SbPS4 (P-1) was studied in r2SCAN+rVV10, where its shear modulus equals 6 GPa and its Young's modulus equals 15 GPa.
In the lab, TeO3 (R-3c) shows a formation enthalpy of -348 kJ/mol (298 K). TeO3 (R-3c) was studied in the RPA on formation and cohesion (on r2SCAN's orbitals), where its atomisation energy per atom within the random phase approximation (RPA) equals 3.37 eV atom⁻¹ and its formation energy in the random phase approximation equals -0.97 eV atom⁻¹.